Simulation summary

Formula, Case, Method, Remark, O effective coordination number, Mean bond length of oxygen atoms [angstrom]
"h-BN-like Zn0.67Mg0.33O with 8.33% Sr substitution on the cation sublattice, layers constrained to be planar", "fully relaxed, single Zn28Mg16Sr4O48 SQS", r²SCAN+rVV10, -, 4.4, 2.052
"Hf0.5Zr0.5O2 + 3.12 at.% Ca (cation basis), orthorhombic Pbca, antipolar, with 1.56% of O sites empty to balance the dopant charge", "polar-phase (111) in-plane lattice, ε∥ = +3%, this phase in its lowest-energy epitaxial orientation, single quasirandom Zr16Hf15CaO63 supercell", r²SCAN+rVV10, -, 3.4, 2.156
Sc-doped monoclinic Hf0.5Zr0.5O2 (P21/c) with Sc on 18.8% of cation sites and charge-compensating vacancies on 4.69% of O sites, "fully relaxed, single Hf13Zr13Sc6O61 SQS", r²SCAN+rVV10, -, 3.4, 2.125
t-Hf0.75Zr0.25O2:Ga (P42/nmc) with 6.25% Ga on the cation sublattice and 1.56% charge-compensating V_O on the O sublattice, "fully relaxed, single Hf23Zr7Ga2O63 SQS", r²SCAN+rVV10, "the tetragonal cell is distorted, and is tetragonal only on average", 3.2, 2.115
rock salt ZnO with Na on 4.17% of the cation sites and Sc on 4.17% of the cation sites, "stress-free, one quasi-random Zn44Na2Sc2O48 cell", r²SCAN+rVV10, -, 5.9, 2.131
Hf0.5Zr0.5O2 (polar orthorhombic Pca2₁) doped with Ba on 6.25% of the cation sublattice and charge-balanced by vacancies on 3.12% of O sites, "(111)-oriented film at +2% biaxial strain, single Hf15Zr15Ba2O62 special quasirandom structure", r²SCAN+rVV10, the polar phase is strongly distorted, 3.2, 2.139
antipolar orthorhombic (Pbca) ZrO2 with La on 6.25% of the cation sites and Ta on 6.25% of the cation sites, "stress-free, one quasi-random Zr28La2Ta2O64 cell", r²SCAN+rVV10, -, 3.3, 2.147
La-doped monoclinic Hf0.5Zr0.5O2 (P21/c) with La on 6.25% of cation sites and charge-compensating vacancies on 1.56% of O sites, "polar-phase (111) in-plane lattice, ε∥ = +3%, this phase in its lowest-energy epitaxial orientation, single quasirandom Hf15Zr15La2O63 supercell", r²SCAN+rVV10, -, 3.3, 2.140
Zn/W co-doped tetragonal ZrO2 (P42/nmc) with 3.12% Zn and 3.12% W on the cation sites, "fully relaxed, single Zr30ZnWO64 SQS", r²SCAN+rVV10, -, 3.1, 2.125
"monoclinic HfO2 of space group P21/c doped with Gd (12.5% of cation sites) and Ti (6.25% of cation sites), compensated by vacancies on 3.12% of O sites", "fully relaxed, single Hf26Gd4Ti2O62 SQS", r²SCAN+rVV10, -, 3.3, 2.120
"monoclinic (P21/c) HfO2 with Y on 6.25% of the cation sites, Gd on 6.25% of the cation sites and compensating vacancies on 3.12% of the O sites", "stress-free, one quasi-random Hf28Y2Gd2O62 cell", r²SCAN+rVV10, -, 3.4, 2.134
Hf0.5Zr0.5O2 (polar orthorhombic Pca2₁) doped with Ba on 3.12% of the cation sublattice and charge-balanced by vacancies on 1.56% of O sites, "(001)-oriented film at +2% biaxial strain, single Zr16Hf15BaO63 special quasirandom structure", r²SCAN+rVV10, -, 3.3, 2.147